First-principles data

Calculations on RaAgAmSe3 (radium silver americium selenide) [No. 63] with r²SCAN+rVV10 yield a magnitude of m_s(Am) with SOC of 5.81 μ_B and a total spin magnetization with SOC of 5.86 μB per formula unit.

Calculations on Ti5Si3C [P63/mcm] with r²SCAN yield an ε″ (interband, 3 eV) of 15 and an ε″ (interband, 5 eV) of 10.